When a Zn atom (bonded to 4 O; 3.83 Å from the defect) at an O vacancy holding one H (charge +1; as H on metal; the missing O was bonded to 1 In and 2 Zn; nearest metals Zn at 2.0 Å, In at 2.1 Å, Zn at 2.3 Å, Ga at 2.8 Å and Ga at 3.0 Å) in glassy InGaZnO₄ is calculated with DFT (r2SCAN) (remark: such values missed their lab check; a learned potential made the glass), the ⁶⁷Zn C_Q is 23.1 MHz and the electric field gradient asymmetry parameter is 0.65.